r²SCAN+rVV10 run on thallium fluoride (#63) finished: density = 8.53 g/cm³, formation energy with respect to competing phases = 23 meV/atom, E_coh per atom = 3.49 eV per atom [experiment: TlF (Pbcm): cohesive energy = 582 kJ/mol (heats of formation); TlF (orthorhombic, Pbcm): density = 8.36 g/cm³]
r²SCAN run on LiHCl2 (Pmn21) finished: density = 1.94 g/cm³, formation energy with respect to competing phases = 17 meV/atom, E_coh per atom = 2.94 eV per atom
r²SCAN+D4 run on WMo₂O₉ (#38) finished: density = 5.48 g/cm³, formation energy with respect to competing phases = 64 meV/atom, electronic density of states at the Fermi level N(EF) = 0.07 per eV per atom
r²SCAN+rVV10 run on Pb2SnCl6 (P-62m) finished: density = 5.59 g/cm³, E_coh per atom = 3.30 eV per atom
r²SCAN+D4 run on HgF2 (P-421m) finished: density = 9.43 g/cm³, formation energy with respect to competing phases = 17 meV/atom
r²SCAN+rVV10 run on Zn₂(NH₂)Br₃ (#7) finished: density = 4.13 g/cm³, formation energy with respect to competing phases = -25 meV/atom, E_coh per atom = 2.95 eV per atom
r²SCAN run on cubic perovskite cesium calcium fluoride (#221) finished: density = 4.14 g/cm³, formation energy with respect to competing phases = -11 meV/atom, E_coh per atom = 4.82 eV per atom
r²SCAN+rVV10 run on wurtzite zinc polonide finished: density = 7.33 g/cm³, formation energy with respect to competing phases = 7 meV/atom, E_coh per atom = 2.33 eV per atom [experiment: ZnPo (sphalerite, F-43m): density = 7.2 g/cm³]